CaIn6Sn in P4/mmm by r2SCAN → R at λ = 450 nm 83 %, R at λ = 550 nm 82 %, R at λ = 633 nm 83 %, R at λ = 650 nm 83 %